DFT results

According to HSE06, Hf2N2S (Immm) has an E_form of -1.92 eV/atom.
At the SG4 level, Sn₆STe₅ (P3̄m1) shows a softest optical mode frequency at q = 0 (negative if unstable) of 27.86 cm-1.
At the DD-RSH-CAM level, Cd4Be2STe5 (P3m1) shows a calculated E_gap of 1.62 eV.
According to PET-MAD-S 1.6 (machine-learned potential), ordered Mg₀.₂₅Zn₀.₇₅Se (P4̄3m) has a longitudinal wave speed cL in a polycrystal of 4.417 km/s, a polycrystalline shear wave velocity of 2.356 km/s and a θD from the mean sound velocity of 273.2 K.
At the optB86b-vdW level, Sr₂Cu₂InSi (P4mm) shows a DOS near EF (about ±0.2 eV) of 0.522 states/eV per atom.
At the PBEsol level, SnGeSi (P3m1) (-1% biaxial strain in the (0001) plane) (remark: without LO-TO splitting) shows a maximum zone-center phonon frequency (no LO-TO splitting) of 450 cm-1.
At the MS2 level, HfSiC₂ (P6₃mc) shows an electron band mass of 0.33 m0.
At the HSE06+D3(BJ) level, titanium tritelluride (P2₁/m) shows a DOS near EF (about ±0.4 eV) of 0.237 states/eV per atom and a highest Γ-point phonon frequency of the simulation cell of 282.9 cm-1.
At the r²SCAN level, Ge2SiC (P-4m2) (at 6 GPa) shows a mean atomic volume of 15.6 Å³ per atom.
According to BEEF-vdW, CuGaSn₂O₆ (R3) has an E_form of -1.40 eV/atom.
According to PET-OMat-S+D3(BJ) (machine-learned potential), ordered Cs₀.₅Na₀.₅CdAs (P3̄m1) (remark: doubtful: it relaxed to a cell whose proportions differ from the given one's by over 8%) has a mean atomic volume of 27.4 Å³ per atom.
At the PBEsol level, pyrochlore Lu2Ti2O7 (Fd-3m) (+1% biaxial strain in the (001) plane, other dimensions held) shows a calculated E_gap of 2.57 eV.
According to PBEsol, glaserite-type K₁.₅Na₀.₅MoO₄ (P3̄m1) has a bulk elastic modulus of 28 GPa.
According to HSE06, FeRh2In (P4/mmm) has a softest optical mode frequency at q = 0 (negative if unstable) of 132.2 cm-1.
At the PBEsol level, Ag₄ZnCuAl₂ (Cmmm) (remark: without LO-TO splitting) shows a maximum zone-center phonon frequency (no LO-TO splitting) of 255 cm-1.
At the r²SCAN level, InAl₂GaAsBi₃ (Pm) (at 2 GPa) shows a softest optical mode frequency at q = 0 (negative if unstable) of 13.85 cm-1.
At the r²SCAN level, GaAl₆N₃As₄ (C2/m) shows an E_form of -0.48 eV/atom.
According to PBEsol, Zr₅Ir (Cmmm) has a bulk elastic modulus of 123 GPa.
According to HSE06, HgCu₄ (I4/m) (+2% uniaxial strain along [110]) has a DOS near EF (about ±0.2 eV) of 0.231 states/eV per atom, a strain energy per atom of 0.980 meV/atom and an applied uniaxial stress (σ > 0 for tension) of 0.982 GPa.
At the r²SCAN level, SrHfF₆ (R3̄m) (on the lattice of SrTiF6) (remark: without LO-TO splitting) shows a maximum zone-center phonon frequency (no LO-TO splitting) of 672 cm-1.
According to rVV10, gamma′-tetracobalt nitride (+0.8% biaxial strain in the (001) plane) has a net magnetic moment μ of 1.26 Bohr magnetons per atom.
According to LDA, TlInPd₂F₆ (Fm3̄m) has a polycrystalline shear wave velocity of 1.657 km/s and a θD from the mean sound velocity of 228.8 K.
At the PBEsol level, CuAl2-type iron digermanide (+2.4% biaxial strain in the (110) plane) (remark: without LO-TO splitting) shows a maximum zone-center phonon frequency (no LO-TO splitting) of 283 cm-1.
According to PBEsol+DMFT, MnP-type vanadium monosulfide has a largest paramagnetic-state d-shell local moment at long times of 0.402 μB, a maximum instantaneous local moment of a d shell of 1.883 μB and a quasi-particle mass in units of the bare band mass of 1.480.
At the TM level, Pb₄ZnTeSe₄ (I4/m) shows a hole effective mass (harmonic mean over directions) of 0.409 m0.
At the PBEsol level, half-Heusler YNiBi (F4̄3m) (at 8 GPa) (remark: without LO-TO splitting) shows a maximum zone-center phonon frequency (no LO-TO splitting) of 213 cm-1.
At the HSE06 level, Hg₂ZnSTe₂ (Cm) (remark: doubtful: it includes the strain energy of another functional's geometry) shows an E_form of -0.40 eV/atom.
At the optPBE-vdW level, PdAlSb (F-43m) (on the lattice of NiAlSb) (remark: without LO-TO splitting) shows a maximum zone-center phonon frequency (no LO-TO splitting) of 258 cm-1.
At the PET-OMAD-S (machine-learned potential) level, Fe (Fm-3m) shows a Hill shear modulus of 197.7 GPa, a VRH-averaged elastic modulus E of 486.3 GPa, a c11 of 493.4 GPa, a c12 of 203.8 GPa, a c44 of 243.5 GPa and a Hill-averaged Poisson ratio of 0.230. Measurements on Fe (Im-3m) find a Young's modulus of 207 GPa (annealed) and a Poisson's ratio of 0.29 (Armco iron). Measurements on Fe (α, bcc, Im-3m) find a shear modulus of 84 GPa.
According to mBEEF, Cu₃AsTe₄ (P4̄3m) (at 0.5 GPa) has a mean atomic volume of 25.8 Å³ per atom.
At the rVV10 level, Pb3Cl3I2Br (R3) shows an electron band mass of 0.39 m0.
According to SevenNet-l3i5+D3(BJ) (machine-learned potential), LiRuF₆ (P312) has a softest optical mode frequency at q = 0 (negative if unstable) of 111.5 cm-1.